Crystal; Symmetry; Case; Method; Outer atoms move out from slab middle (Sb) [Å]
marcasite-type RuSb2(110); Pnnm; terminated by Sb over Sb and 2 Ru; r²SCAN; -0.48